Sr3AlPO3 [P63/mmc]
functional: DFT-PBEsol
elastic constant C33: 80.92 GPa
elastic constant C44: 17.06 GPa
Poisson's ratio (Hill average): 0.257
longitudinal speed of sound in a polycrystal: 4.824 km/s
transverse speed of sound in a polycrystal: 2.759 km/s
elastic Debye temperature: 330.1 K

AgNi2Cu3 [P6/mmm]
functional: DFT-PBEsol
elastic constant C33: 293.0 GPa
elastic constant C44: 53.52 GPa
Poisson's ratio (Hill average): 0.311
longitudinal speed of sound in a polycrystal: 5.189 km/s
transverse speed of sound in a polycrystal: 2.717 km/s
elastic Debye temperature: 387.8 K